First-principles data

Calculations on the ligand transfer F* + BCl3 → Cl* + BFCl2, which hands Cl to a top Al atom (originally bonded to 6 F; already with 1 Cl in place of as many F) on sixfold-coordinated site on the α-AlF3 (01-12) surface (lateral cell area of 1.92 nm²) with ωB97M-V//r2SCAN+rVV10 (remark: not checked against measurements; the ligand ends on another atom) yield a ΔE_r from isolated reactants to desorbed products of -0.31 eV.

With optB88-vdW//rev-vdW-DF2, we obtain for the surface step TaBr5* + AlH3* → AlH3Br* + TaBr4* on the aluminum-terminated (110) face of Al3Ta (remark: this method puts whole depositions too far uphill) a reaction energy relative to isolated adsorbed species, without coadsorbate interactions of -1.06 eV.

With r2SCAN+rVV10//rev-vdW-DF2, we obtain for the reaction RuCl4* + Si* → RuCl3* + SiCl* on Ru/Si-terminated CsCl-type RuSi(110) (remark: this method puts whole depositions too far uphill) a reaction energy relative to isolated adsorbed species, without coadsorbate interactions of -0.79 eV.

Calculations on the reaction O-[C4H12NSi]* + HfCp2Me2 → O-Hf(C5H5)2Me* + [C4H12NSi]Me (HfCp2Me2 = bis(cyclopentadienyl)dimethylhafnium) at a full inhibitor layer of bis(dimethylamino)dimethylsilane (bound by SiMe2(NMe2)2 + H* → SiC4H12N* + C2H7N; 2.1 per nm²) on amorphous SiO2 with 4.1 OH per nm² (1.45 nm² cell) with ωB97M-V//r2SCAN+rVV10 (remark: not checked against measurements; one patch of a glass that a learned potential made; the slab has a lower form) yield a ΔE_r for forming the adsorbed products from the non-interacting reactants of -1.11 eV and an overall energy change of reaction from isolated reactants to isolated products of -0.44 eV.

With r2SCAN+rVV10//rev-vdW-DF2, we obtain for the bond-breaking step CH3OH* → CH3O* + H* on chlorine-precovered rhodium (111), 6.0 Cl nm⁻² (simulation cell of 1.01 nm² in the surface plane) (remark: not checked against measurements; the slab's lower magnetic state isn't used) a reaction energy relative to isolated adsorbed species, without coadsorbate interactions of 0.48 eV.

Calculations on the reaction C (second layer) + Si (top layer) → C (top layer) + Si (second layer) (direct exchange between the top two layers; the two bonded atoms swap places directly, with no adatom or vacancy to help) on H-terminated Si(001)-(2×1) under +1.5% in-plane strain (2.44 nm² slab cell) with r2SCAN+rVV10 (remark: not checked against measurements) yield a reaction energy of -0.57 eV.

With RPBE//rev-vdW-DF2, we obtain for *Mo(OH)Cl4 → *MoOCl4 + *H on Mo3Si(110) (Si-terminated) (remark: this method puts whole depositions too far uphill) a reaction energy relative to isolated adsorbed species, without coadsorbate interactions of 0.25 eV.

With r2SCAN+rVV10//rev-vdW-DF2, we obtain for the decomposition of chemisorbed or physisorbed CH2C(O)CHCCH to surface-bound CH2CCHCCH and O on Al/Ir-terminated IrAl(110) (remark: not checked against measurements) a reaction energy relative to isolated adsorbed species, without coadsorbate interactions of 0.34 eV.

Calculations on the Ir(CH2CHCH2)2 + O → Ir(CH2CHCH2) + CH2CH(CH2)O reaction with all species adsorbed on Ir(111) with r2SCAN+rVV10//rev-vdW-DF2 (remark: this method puts whole depositions too far uphill) yield a reaction energy relative to isolated adsorbed species, without coadsorbate interactions of 0.29 eV.

Calculations on the reaction HfCl4 → HfCl3* + Cl* on clean Co(0001) (lateral cell area: 0.84 nm²) with RPBE//r2SCAN+rVV10 (remark: not checked against measurements) yield a ΔE_r for forming the adsorbed products from the non-interacting reactants of -0.14 eV.

Calculations on the reaction Si-H* + Ge2H6 → Si-GeH2(GeH3)* + H2 on Si(100)-(2×1), with one H on each dimer atom (1.18 nm² cell) with rev-vdW-DF2//r2SCAN+rVV10 (remark: not checked against measurements) yield a reaction energy (from the separated reactants to the separated products, with the product in its lowest form found) of -0.49 eV.

Calculations on Ti(NH2)I4* → TiI4* + NH2* on N/Ti-terminated TiN(100) with rev-vdW-DF2 (remark: this method puts whole depositions too far uphill; an adsorbed state has a lower form, perhaps behind a barrier) yield a reaction energy relative to isolated adsorbed species, without coadsorbate interactions of 1.85 eV.

With optB88-vdW//rev-vdW-DF2, we obtain for the Ni(CH2CHCH2)2* → Ni(CH2CHCH2)* + CH2CHCH2* step on the Ni-terminated (100) facet of δ-Ni2Si, indexed with b < a < c (remark: this method puts whole depositions too far uphill) a reaction energy relative to isolated adsorbed species, without coadsorbate interactions of -0.54 eV.

With RPBE//rev-vdW-DF2, we obtain for AlH(CH3)2Cl* → AlH(CH3)Cl* + CH3* on Al/Rh-terminated RhAl(110) (remark: this method puts whole depositions too far uphill; a bond is so stretched that an adsorbate may be little more than its pieces) a reaction energy relative to isolated adsorbed species, without coadsorbate interactions of -0.20 eV.

With rev-vdW-DF2, we obtain for the reaction RuCp2* + O* → Ru(Cp)* + cyclo[CH(O)CHCHCHCH]* on Ru(10-11) (remark: this method puts whole depositions too far uphill) a reaction energy relative to isolated adsorbed species, without coadsorbate interactions of -1.79 eV.

With RPBE//rev-vdW-DF2, we obtain for the reaction Pt(CH3)2(Cp)* → Pt(CH3)(Cp)* + CH3* on Si-terminated PtSi(011) (axes b < a < c) (remark: this method puts whole depositions too far uphill; the surface itself rearranges) a reaction energy relative to isolated adsorbed species, without coadsorbate interactions of -1.15 eV.

With optB88-vdW//rev-vdW-DF2, we obtain for Ta(NH3)Cl* → Ta(HCl)(NH2)* on the N-terminated ε-TaN(10-11) surface (remark: this method puts whole depositions too far uphill) a reaction energy relative to isolated adsorbed species, without coadsorbate interactions of 1.58 eV.

Calculations on the bond-breaking step MoBr2* → MoBr* + Br* on boron-precovered molybdenum (110), 23.2 B nm⁻² (simulation cell of 1.12 nm² in the surface plane) with rev-vdW-DF2 (remark: this method puts whole depositions too far uphill) yield a reaction energy relative to isolated adsorbed species, without coadsorbate interactions of -0.41 eV.

With RPBE//rev-vdW-DF2, we obtain for the reaction Al(CH3)(Cp)* → Al(CH3)* + (Cp)* on Al/Sc-terminated Al3Sc(111) (remark: this method puts whole depositions too far uphill) a reaction energy relative to isolated adsorbed species, without coadsorbate interactions of -0.93 eV.

With optB88-vdW//rev-vdW-DF2, we obtain for CH3C(CH3)O* → CH3CCH3* + O* on C49 TiSi2(021) (Si-terminated, a < c < b setting) (remark: not checked against measurements; the surface itself rearranges) a reaction energy relative to isolated adsorbed species, without coadsorbate interactions of -0.61 eV.

With optB88-vdW//r2SCAN+rVV10, we obtain for the reaction O-H* + HfCl4 → O-HfCl3* + HCl on amorphous Si2N2O with surface coverages of 1.7 nm⁻² for NH2, 3.4 nm⁻² for OH and 3.4 nm⁻² for NH (lateral cell area: 1.18 nm²) (remark: not checked against measurements; its edge-sharing tetrahedra may be unusually reactive; one patch of a glass that a learned potential made; the slab has a lower form) an overall energy change of reaction from isolated reactants to isolated products of -0.45 eV.

With r2SCAN+rVV10, we obtain for the reaction Cl* + H* → HCl(g) (recombinative desorption) at neighbouring atoms of two dimers in one row (Si-Cl and Si-H) on H-precovered Si(001)-(2×1), reaction site excepted, with one Ge atom as the nearest non-bonded top-layer neighbour of like type (2.36 nm² slab cell) (remark: not checked against measurements) a reaction energy with products at infinite separation of 3.16 eV, a reaction energy to the adsorbed products, before desorption of 3.12 eV and an E_des of the gaseous product of 0.04 eV.

Calculations on the WCl6 + Si → WCl5 + SiCl reaction with all species adsorbed on W(110) with RPBE//rev-vdW-DF2 (remark: this method puts whole depositions too far uphill) yield a reaction energy relative to isolated adsorbed species, without coadsorbate interactions of -2.88 eV.

With rev-vdW-DF2//r2SCAN+rVV10, we obtain for the etch step *NbCl2 + *Cl → NbCl3(g) (the Nb is an adatom, and takes Cl from the terrace) on Nb(110) with 0.8×10¹⁴ Cl/cm² on its terrace (lateral cell area of 1.23 nm²) (remark: not checked against measurements; the open-shell product is less sure) a ΔE_rxn (to separated products) of 5.69 eV, a desorption energy (E_des) of the gas-phase product of 5.17 eV and a desorption energy of the gaseous product from its lowest adsorbed form found of 5.32 eV.

Calculations on the reaction CH3C(CH3)NCCH* → CH3C(CH3)N* + CHC* on Co/Si-terminated CoSi(100) with r2SCAN+rVV10//rev-vdW-DF2 (remark: not checked against measurements; the slab's lower magnetic state isn't used) yield a reaction energy relative to isolated adsorbed species, without coadsorbate interactions of -0.38 eV.

Calculations on the decomposition of chemisorbed or physisorbed CH3N(CH2)CH3 to surface-bound CH3N(CH)CH3 and H on Al/Ni-terminated NiAl(110) with rev-vdW-DF2 (remark: not checked against measurements) yield a reaction energy relative to isolated adsorbed species, without coadsorbate interactions of 0.22 eV.

With rev-vdW-DF2//r2SCAN+rVV10, we obtain for the reaction N-AlMe2* + N → N-AlMe(CH2)* + NH (hydrogen abstraction by a radical; following N-H* + AlMe3 → N-AlMe2* + CH4; the grafted Al is bonded to one N and one NH2 of the surface) on (10-10) face of AlN with all outermost Al singly NH2-terminated and all outermost N singly H-terminated (periodic cell with a 0.93 nm² cross section) (remark: not checked against measurements) a ΔE from infinitely separated reactants to infinitely separated products of 0.63 eV, a net energy change for adsorption plus surface reaction, starting from separated reactants and excluding product desorption of 0.47 eV and a desorption energy E_des of the gaseous product of 0.16 eV.

Calculations on the reaction Co(tmeda)Cl* + Al(CH3)3Cl* → Co(tmeda)(CH3)Cl* + Al(CH3)2Cl* on Al/Co-terminated CoAl(110) (tmeda: tetramethylethylenediamine) with RPBE//rev-vdW-DF2 (remark: this method puts whole depositions too far uphill) yield a reaction energy relative to isolated adsorbed species, without coadsorbate interactions of 0.28 eV.

With optB88-vdW//rev-vdW-DF2, we obtain for the CH2CN + O → CHCN + OH reaction with all species adsorbed on Cu(111) (remark: not checked against measurements) a reaction energy relative to isolated adsorbed species, without coadsorbate interactions of 0.12 eV.

With rev-vdW-DF2, we obtain for the reaction Ir(Me-amd)* → Ir* + Me-amd* on Si-terminated IrSi(011) (axes b < a < c) (Me-amd: N,N'-dimethylacetamidinate) (remark: this method puts whole depositions too far uphill) a reaction energy relative to isolated adsorbed species, without coadsorbate interactions of 0.34 eV.

With RPBE//rev-vdW-DF2, we obtain for the dissociation of Ru(CH3C(O)CC(CH3)O)* into Ru* and CH3C(O)CC(CH3)O* on Al-terminated RuAl(100) (remark: this method puts whole depositions too far uphill) a reaction energy relative to isolated adsorbed species, without coadsorbate interactions of -0.72 eV.

With rev-vdW-DF2, we obtain for *CH2CHCHC → *CHCHCHC + *H on Al3Ti(110) (Al-terminated) (remark: not checked against measurements) a reaction energy relative to isolated adsorbed species, without coadsorbate interactions of 0.08 eV.